Calculated properties

Calculations on a 6-atom Ag cluster on monolayer WSe2 (unreacted with the surface) with HSE06+D3(BJ)//r2SCAN+rVV10 (remark: the same calculation in r2SCAN+rVV10 missed its lab check; the flat form isn't level) yield an energy of the heaped or upright form less the flat-lying form of -0.17 eV.